Simulation summary

Crystal & Case & Functional & WBI of the Fe–N bond to ammonia \\
\hline
[Fe(NH3)6]3+ in water & S = 1/2 state in an octahedral environment & ωB97M-V/SMD//B3LYP-D4 with no outer waters & 0.39 \\